Calculated properties

1. amorphous InGaZnO4, O vacancy (charge +1; the missing O was bonded to 2 Ga and 1 Zn; nearest metals Ga at 1.7 Å, Zn at 1.9 Å, In at 2.8 Å, Ga at 2.8 Å and In at 3.4 Å): r2SCAN (remark: not checked against measurements; a learned potential made the glass; this form is never the stable one in HSE06) overall ESR hyperfine broadening from In, Ga and H nuclei (standard deviation σ) 59.9 mT, standard deviation of the full EPR spectrum due to In, Ga and H hyperfine splittings excluding the largest-contributing nucleus 18.6 mT, fractional spin participation ratio in a supercell of approximately 170 atoms 0.045
2. diamond cubic Si (Fd-3m), rhenium at a substitutional site, charge -1, no free-carrier scattering: PBEsol (partly with r²SCAN force constants) + T-matrix and Boltzmann transport (remark: the same calculation in r2SCAN missed its lab check on dopants that give free carriers; from a small supercell, whose images affect the defect strongly) κ_ph (T = 300 K, n_def = 1 × 10¹⁷ cm⁻³) 130 W m⁻¹ K⁻¹, phonon heat conductivity for 1 × 10¹⁸ defects per cubic centimetre at 300 K 122 W m⁻¹ K⁻¹, κ_L at 300 K with 1 × 10¹⁹ defects/cm³ 95.8 W m⁻¹ K⁻¹, k_ph (300 K, defect conc. 1e20 cm⁻³) 49.1 W m⁻¹ K⁻¹
3. clean W(110), reaction TiCl4 → TiCl3* + Cl* (dissociative adsorption), 1.13 nm² cell: rev-vdW-DF2//r²SCAN+rVV10 (remark: not checked against measurements; other bonds change too) reaction energy ΔE, separated reactants → product -3.55 eV
4. Σ9 (552)/(-1-12)[1-10] asymmetric tilt grain boundary in CsCl-type IrAl: PBEsol+SOC + Landauer transport (remark: the same calculation in r2SCAN missed its lab check on pure metals' clean boundaries; may not be converged) resistance–area product (RA) 10.8 fΩ m², average electron reflection coefficient 76.9 %, Landauer conductance per unit cross-sectional area 0.07110 ×10¹⁵ S/m²
5. single Cu adatom on Rh(1 ML, pseudomorphic)/Ru(0001): r²SCAN+rVV10 (remark: the added element's arrangement is assumed) shortest adatom–Rh bond length at the saddle point of the hop with the lowest activation energy 2.41 angstrom, adatom height at the transition state of the easiest hop, relative to the clean surface's outermost atom 1.94 angstrom, q_Bader(TS), lowest-barrier hop 0.16 e, magnitude of the Hirshfeld atomic spin population N↑ − N↓ of the adatom at the easiest hop's saddle point 0.00 Bohr magnetons
6. wurtzite-structure AlN with 4.17% of its cation sites occupied by B, (0001) film at -1% biaxial strain, one quasi-random Al46B2N48 cell, single domain: LDA (remark: the same calculation in r2SCAN+rVV10 missed its lab check) d33,f along the film normal 3.48 pm/V
7. Ta((CH3)3CN)(N(CH3)2) adsorbed on Si-terminated TaSi2(10-12): rev-vdW-DF2 (remark: this method missed its lab check) ΔE_f [Ta(s), CH4(g), NH3(g), H2(g) reference] 1.99 eV
8. gaseous OsMe, name: methylosmium: ωB97M-V without VV10//ωB97X-D3(BJ) μ 0.46 D
9. Ni(EtCp)2 adsorbed on α-cristobalite SiO2(101) with 4.9 single silanols per nm², coverage 0.61 per nm², intact: r²SCAN+rVV10 min. nonbonded d(C···H), C in adsorbate, H in surface 2.16 angstrom, largest change in d(Ni–C) from the free to the adsorbed molecule 0.034 angstrom
10. Si–N bond cleavage by HF together with H3O⁺ in the silicon nitride cluster model SiF3-N(SiH3)2 in aqueous solution, 3 further explicit waters, etchant at 1 mol/L, its parts already together, associative path: LC-ωPBE-D3(BJ)/SMD//B3LYP-D4 (remark: this method missed its lab check; ωB97M-V's Si-N barriers are far below those from measured etch rates) largest free energy barrier at 25 °C measured from the reactants or any preceding minimum 50.5 kJ mol⁻¹, log₁₀(k_TST/s⁻¹) per bond (25 °C, [preassociated etchant] = 1 M) 3.9
11. amorphous In-Ga-Zn-O (In:Ga:Zn = 4:2:3), O atom (bonded to 2 In and 1 Ga; 2.53 Å from the defect) at an O vacancy holding one H (charge -1; as H on metal; the missing O was bonded to 1 In, 1 Ga and 1 Zn; nearest metals Zn at 1.8 Å, In at 1.8 Å, In at 2.8 Å, In at 2.9 Å and Ga at 3.1 Å): HSE06 on r²SCAN geometries (remark: such values missed their lab check; a learned potential made the glass; metals trap two of the electrons, and in HSE06 such forms are almost never as stable as charge +1) ¹⁷O quadrupole coupling C_Q (eQV_zz/h) 4.98 MHz
12. gas-phase reaction Si(OMe)4 + NH3 → Si(NH2)(OMe)3 + MeOH: PBE0-D3(BJ) (remark: not checked against measurements) 298 K reaction enthalpy 45.3 kJ mol⁻¹, reaction entropy ΔS_r (298 K, 1 bar) 30 J/(mol K)
13. Al(CH3CH(CH2)CH3)2 + TiBr4 → Al(CH3CH(CH2)CH3)2Br + TiBr3 (all species adsorbed, γ-TiAl(110), Al termination): harmonic transition-state theory on r²SCAN+rVV10//rev-vdW-DF2 (remark: the same calculation in rev-vdW-DF2 missed its lab check on barriers; the energy of spin polarization is rev-vdW-DF2's; the program warned about an electronic state; close to its periodic image, so may depend on the cell's size; a lower minimum lies just before the saddle; the slab's lower magnetic state isn't used) lg(k_f/s⁻¹) at 200 °C, site-normalised, unit coverages 9.5, lg(k_f/s⁻¹) at 300 °C, site-normalised, unit coverages 10.0, lg(k_f/s⁻¹) at 400 °C, site-normalised, unit coverages 10.4
14. wurtzite-structure GaN with 8.33% of its cation sites occupied by Sc, (0001) film at -1% biaxial strain, one quasi-random Ga44Sc4N48 cell: PBEsol (remark: not checked against measurements) thickness-mode electromechanical coupling coefficient kt² 1.6 %
15. Co(CO)* → Co* + CO* on the Co/Si-terminated CoSi2(110) surface: harmonic transition-state theory on r²SCAN+rVV10//rev-vdW-DF2 (remark: the same calculation in rev-vdW-DF2 missed its lab check on barriers) log10 k_f(200 °C) in s⁻¹ 5.8, log10 k_f(300 °C) in s⁻¹ 7.0, log10 k_f(400 °C) in s⁻¹ 7.8, base-10 logarithm of the per-site reverse rate constant in s⁻¹ at 300 °C and unit coverages 6.2
16. amorphous In-Ga-Zn oxide (In:Ga:Zn = 1:2:1), Ga atom (neighbours O at 1.85, 1.86 and 1.93 Å; H at 1.54 Å; nearest metal Ga at 2.86 Å; 1.54 Å from the defect) at interstitial H (charge -1; as H on metal; nearest metals Ga at 1.5 Å, Ga at 2.7 Å, In at 2.8 Å, Ga at 3.0 Å and Ga at 3.0 Å): r2SCAN (remark: not checked against measurements; a learned potential made the glass; usually not the lowest form at this charge; includes a lasting rearrangement of the glass; without the cell's charged background, about 0.2 eV higher per unit of positive charge; with the core hole its sign may differ) initial-state contribution to the Ga 1s binding energy shift from the average over Ga atoms in the defect-free film -0.46 eV, initial-state ΔBE(Ga 1s) vs. the same atom without the defect -0.44 eV